DFT results

1. *BN(C(CH3)(NCH3))(CH3) dissociation to *Me-amd + *B on Ru(10-15), Me-amd: N,N'-dimethylacetamidinate: rev-vdW-DF2 stretched B-N bond length in the TS geometry (bond breaking) 2.15 angstrom, ν_imag of the transition state (magnitude, slab frozen) 239 cm⁻¹, Bader charge on the adsorbate in the transition state (net) -0.27 e, zero-point energy correction to the forward activation energy -0.06 eV